DFT results

When Cu4S3O (I-42m) (at 2.5 GPa) is calculated with PBEsol+DMFT, the largest lasting magnetic moment of any d shell in the paramagnetic regime is 0.030 μB, the maximum instantaneous local moment of a d shell is 0.537 μB and the mass enhancement factor is 1.036.
When HfNbSi2C4 (P3m1) (-0.75% equibiaxial strain in (0001)) is calculated with PBEsol+DMFT, the largest lasting magnetic moment of any d shell in the paramagnetic regime is 0.073 μB, the maximum instantaneous local moment of a d shell is 1.613 μB and the mass enhancement factor is 1.032.
When TiAgCuSn (F-43m) (at the lattice parameters of TiRhCuSn) is calculated with PBEsol+DMFT, the largest lasting magnetic moment of any d shell in the paramagnetic regime is 0.457 μB, the maximum instantaneous local moment of a d shell is 1.742 μB and the mass enhancement factor is 1.369.
We ran PBEsol+DMFT on TiSi2C3 (P3m1) ([0001] axis strained uniaxially by -3%) and found that its largest lasting magnetic moment of any d shell in the paramagnetic regime is 0.042 μB and its maximum instantaneous local moment of a d shell is 1.464 μB.
We ran PBEsol+DMFT on ScHfCo4 (F-43m) and found that its largest lasting magnetic moment of any d shell in the paramagnetic regime is 0.245 μB, its maximum instantaneous local moment of a d shell is 1.465 μB and its mass enhancement factor is 1.439.
We ran PBEsol+DMFT on ScSbCo2O6 (R3) (remark: not the ground state) and found that its largest lasting magnetic moment of any d shell in the paramagnetic regime is 2.880 μB and its maximum instantaneous local moment of a d shell is 2.904 μB.
We ran PBEsol+DMFT on Nb2MoRh (Fm-3m) and found that its largest lasting magnetic moment of any d shell in the paramagnetic regime is 0.142 μB, its maximum instantaneous local moment of a d shell is 1.728 μB and its mass enhancement factor is 1.131.
When ilmenite-type MnGeO3 (R-3) is calculated with PBEsol+DMFT, the largest lasting magnetic moment of any d shell in the paramagnetic regime is 4.847 μB and the maximum instantaneous local moment of a d shell is 4.862 μB.